| Crystal | Space group | System | Method | Remark | Stress under hydrostatic tension at 4% mean linear strain [GPa] | Stress under hydrostatic tension at 6% mean linear strain [GPa] | Stress under hydrostatic tension at 8% mean linear strain [GPa] | Stress under hydrostatic tension at 10% mean linear strain [GPa] | Stress under hydrostatic tension at 12% mean linear strain [GPa] | Stress under hydrostatic tension at 14% mean linear strain [GPa] |
|---|---|---|---|---|---|---|---|---|---|---|
| Ru | Fm-3m | under negative hydrostatic pressure | r2SCAN meta-GGA | run without spin, though a magnetic state lies lower at the highest stress; past the first instability in r2SCAN | 29.3 | 37.8 | 43.4 | 46.7 | 48.4 | 48.8 |